Computed values

Q: What does HSE06+D3 give for an isolated sheet of monoclinic Sn₂TiZr₂Se₁₀ in #12 (N = 2 layers)?
A: The mean nearest-neighbour distance is 2.629 angstrom, the thickness between the outermost atoms is 9.790 angstrom and the mean interlayer d-spacing is 6.362 angstrom.

Q: What does DFT (r2SCAN) give for tetragonal AlGa₂InAs₄ in #82?
A: The unit-cell edge length a is 5.783 angstrom, the c-axis length is 11.53 angstrom, the theoretical density is 5.005 g/cm3, the mean nearest-neighbour distance is 2.478 angstrom and the average nearest-neighbor distance around Ga (CN = 4) is 2.462 angstrom.

Task: estimate the rVV10 result for an isolated sheet of triclinic HgPF₆Br in #1 (N = 2 layers) (remark: doubtful).
Answer: IP 9.89 eV

Task: estimate the r2SCAN+D3(BJ) result for an oxygen-on-nitrogen substitution in cubic GaCa₃N in #221 (site fraction 1/7).
Answer: substitution energy E_sub -4.22 eV

Task: estimate the DFT (PBEsol) result for triclinic Sn₄Pd₂Ni in #1.
Answer: calculated bandgap 0.00 eV

Task: estimate the DFT (r2SCAN) result for a (1 1 0)-oriented cubic CuNiMg₂ surface in #225 (film 8.7 angstroms in thickness).
Answer: mean nearest-neighbour distance 2.588 angstrom, slab thickness between the outermost nuclei 6.986 angstrom and minimum interatomic distance 2.535 angstrom

Q: What does DFT (PBEsol) give for orthorhombic Zn₂AlIr₆Nb₃Ca₃ in #22?
A: The mean atomic volume is 18.8 A^3/atom.

Task: estimate the DFT (r2SCAN) result for MgScGa in Pnma.
Answer: mean atomic volume 20.0 A^3/atom

Task: estimate the WC result for an iron-on-silicon substitution in HP3-silicon disulfide (dopant: Fe, 25%).
Answer: cell spin magnetic moment 3.994 μ_B and highest spin magnetic moment among all atomic sites 3.067 μ_B

Q: What does r2SCAN+rVV10 give for a (1 1 0)-oriented orthorhombic Sn₄Ru surface in #68 (film 11.0 angstroms in thickness) (remark: doubtful: it includes the strain energy of another functional's geometry)?
A: The surface energy γ is 0.98 J/m².

Q: What does r2SCAN+D3(BJ) give for orthorhombic IrSbS in #29?
A: The calculated bandgap is 1.26 eV.

Task: estimate the hybrid DFT (HSE06) result for a (11-20)-oriented rhombohedral VTaHfC₂ surface in #160 (film 9.3 angstroms in thickness).
Answer: average DOS within approximately ±0.2 eV of the Fermi level 0.293 states/eV per atom

Q: What does hybrid DFT (HSE06) give for orthorhombic In₃ZrHf₂ in #65 (remark: doubtful: it includes the strain energy of another functional's geometry)?
A: The heat of formation is -0.30 eV/atom.

Task: estimate the rev-vdW-DF2 result for tetragonal Al₂AgTi in #99.
Answer: average DOS within approximately ±0.2 eV of the Fermi level 0.530 states/eV per atom and average v_F 3.862 10⁵ m/s

Task: estimate the WC result for the (11-20) surface of YPtP in P-6m2 (10.2 Å film).
Answer: E_vac − E_F 4.10 eV

Q: What does hybrid DFT (HSE06) give for a ruthenium-on-rhodium substitution in rhombohedral RhInSr₃O₆ in #167 (site fraction 1/4)?
A: The calculated energy of the lowest unoccupied state relative to the highest occupied state is 2.158 eV, the cell spin magnetic moment is 1 μ_B and the highest spin magnetic moment among all atomic sites is 0.822 μ_B.

Task: estimate the DFT (PBEsol) result for a (1 0 0)-oriented tetragonal ScTbGe surface in #139 (film 8.4 angstroms in thickness).
Answer: average DOS within approximately ±0.2 eV of the Fermi level 3.463 states/eV per atom, spin polarization ratio near the Fermi energy -56.63 % and highest spin magnetic moment among all atomic sites 5.924 μ_B

Task: estimate the WC result for a lead-on-gallium substitution in monoclinic Ga₂Si₂O₇ in #12 (site fraction 1/8).
Answer: cell spin magnetic moment 0.998 μ_B and highest spin magnetic moment among all atomic sites 0.263 μ_B

Task: estimate the DFT-LDA result for a nickel-on-silver substitution in stannite CdAg₂GeSe₄ (site fraction 1/10).
Answer: calculated energy of the lowest unoccupied state relative to the highest occupied state 0.000 eV

Task: estimate the r2SCAN+D3(BJ)-ATM result for a selenium-on-oxygen substitution (site 1 of 4) in monoclinic Ga₄CaO₇ in #15 (site fraction 1/14).
Answer: substitution energy E_sub 4.07 eV

Task: estimate the SevenNet-l3i5 (machine-learned potential) result for Zr3MnAl3Si2 in P-62m (remark: without LO-TO splitting).
Answer: ω_max(Γ) 346 cm^-1

Task: estimate the DFT (r2SCAN) result for a (0 1 0)-oriented orthorhombic PdPtMo surface in #44 (film 9.8 angstroms in thickness).
Answer: surface energy γ 2.76 J/m²

Q: What does MACE-MPA-0 (machine-learned potential) give for MgZn2O3 in Cc?
A: The heat of formation is -1.97 eV/atom.

Task: estimate the HSEsol result for a (1 0 0)-oriented orthorhombic Bi₂MgBa₂ surface in #36 (film 5.0 angstroms in thickness).
Answer: E_vac − E_CBM 1.62 eV

Q: What does MS1 give for tetragonal AgPdCa₄ in #124?
A: The average DOS within approximately ±0.4 eV of the Fermi level is 0.634 states/eV per atom.

Task: estimate the DFT (PBEsol) result for O substituting for F in RbCuFCl2 in I4/mcm (1 in 6).
Answer: average DOS within approximately ±0.4 eV of the Fermi level 0.308 states/eV per atom

Task: estimate the DFT-LDA result for a (1 0 0)-oriented tetragonal ordered Zr₀.₂₅Ti₀.₇₅N surface in #139 (film 10.8 angstroms in thickness).
Answer: E_vac − E_F 3.10 eV

Task: estimate the hybrid DFT (HSE06) result for a vanadium-on-niobium substitution (site 1 of 2) in triclinic Nb₃Ti₅N₈ in #2 (site fraction 1/6) (remark: doubtful: the cell isn't fully relaxed).
Answer: substitution energy E_sub -0.81 eV

Task: estimate the DFT-LDA result for an arsenic-on-selenium substitution in rhombohedral Zn₂Hg₂SeTe₃ in #160 (site fraction 1/4) (remark: doubtful: it includes the strain energy of another functional's geometry).
Answer: substitution energy E_sub 1.21 eV

Q: What does optPBE-vdW give for a neutral Y vacancy (6-fold site) in Y2SSe2 in Cmcm (30-atom cell) (remark: doubtful)?
A: The cell spin magnetic moment is 0.106 μ_B and the highest spin magnetic moment among all atomic sites is 0.013 μ_B.

Task: estimate the DFT (r2SCAN) result for a neutral Au-on-Sb antisite (site 3 of 3) in Au5Sb3 in Pmm2 (32-atom cell, Au-rich) (remark: doubtful: it includes the strain energy of another functional's geometry).
Answer: formation enthalpy 0.21 eV

Task: estimate the optPBE-vdW result for an indium-on-magnesium substitution in monoclinic Ni₂LaMgAs₂ in #12 (site fraction 1/4) (remark: doubtful: it includes the strain energy of another functional's geometry).
Answer: substitution energy E_sub 1.49 eV